compound, system, method, remark, adsorbate binding energy Eb (more negative = stronger binding) [eV]
tBuCOOH adsorbed on amorphous SiO2 with 2.1 OSiMe3 and 2.1 OH per nm², "not dissociated, surface concentration 0.69E14 cm-2", r2SCAN+rVV10, "not checked against measurements; distant slab atoms move, so it may depend on the cell's size; one small patch, and a learned potential made the glass; the surface is metastable, as it has a lower form; at best metastable, as a reacted form is lower in r2SCAN+rVV10", -0.86